DFT results

| compound | symmetry | case | method | remark | result |
|---|---|---|---|---|---|
| V6RhGa | Pm-3 | - | DFT-PBEsol | - | polycrystalline Poisson's ratio ν (Hill average) 0.302; polycrystalline P-wave velocity 6.703 km/s; speed of sound (shear waves, polycrystal) 3.571 km/s; Debye temperature from elastic constants 503.7 K |
| V6IrGe | Pm-3 | - | DFT-PBEsol | - | polycrystalline Poisson's ratio ν (Hill average) 0.293; polycrystalline P-wave velocity 6.410 km/s; speed of sound (shear waves, polycrystal) 3.466 km/s; Debye temperature from elastic constants 488.1 K |
| pyrite-type MgSe2 | - | - | DFT (r2SCAN) | - | polycrystalline Poisson's ratio ν (Hill average) 0.246; polycrystalline P-wave velocity 4.747 km/s; speed of sound (shear waves, polycrystal) 2.756 km/s; Debye temperature from elastic constants 322.4 K |
| CaZrSb | P4/nmm | - | DFT-PBEsol | - | polycrystalline Poisson's ratio ν (Hill average) 0.264; polycrystalline P-wave velocity 4.566 km/s; speed of sound (shear waves, polycrystal) 2.587 km/s; Debye temperature from elastic constants 289.5 K |
| MnIrPtAu | Pmmm | - | DFT-PBEsol | not the ground state | polycrystalline Poisson's ratio ν (Hill average) 0.326; polycrystalline P-wave velocity 4.494 km/s; speed of sound (shear waves, polycrystal) 2.284 km/s; Debye temperature from elastic constants 311.0 K |
| LuWF6 | Fm-3m | - | DFT-PBEsol | - | polycrystalline Poisson's ratio ν (Hill average) 0.381 |
| LuNbO4 | F-43m | - | WC | - | polycrystalline Poisson's ratio ν (Hill average) 0.434; polycrystalline P-wave velocity 5.360 km/s; speed of sound (shear waves, polycrystal) 1.828 km/s; Debye temperature from elastic constants 197.4 K |
| RuTe2 | Pa-3 | at 3 GPa | DFT (r2SCAN) | - | polycrystalline Poisson's ratio ν (Hill average) 0.228; polycrystalline P-wave velocity 5.309 km/s; speed of sound (shear waves, polycrystal) 3.151 km/s; Debye temperature from elastic constants 372.2 K |
| Ru3Cu | Pmmm | - | DFT-PBEsol | - | polycrystalline Poisson's ratio ν (Hill average) 0.281; polycrystalline P-wave velocity 6.514 km/s; speed of sound (shear waves, polycrystal) 3.598 km/s; Debye temperature from elastic constants 508.5 K |
| V6PdSi | Pm-3 | - | DFT (LDA) | - | polycrystalline Poisson's ratio ν (Hill average) 0.323; polycrystalline P-wave velocity 6.935 km/s; speed of sound (shear waves, polycrystal) 3.544 km/s; Debye temperature from elastic constants 507.4 K |
| rock salt CaTe | - | - | DFT-PBEsol | - | polycrystalline Poisson's ratio ν (Hill average) 0.241; polycrystalline P-wave velocity 4.085 km/s; speed of sound (shear waves, polycrystal) 2.385 km/s; Debye temperature from elastic constants 250.0 K |
| ZrNbAl4 | F-43m | - | hybrid DFT (HSE06) | - | polycrystalline Poisson's ratio ν (Hill average) 0.205; polycrystalline P-wave velocity 7.421 km/s; speed of sound (shear waves, polycrystal) 4.518 km/s; Debye temperature from elastic constants 583.1 K |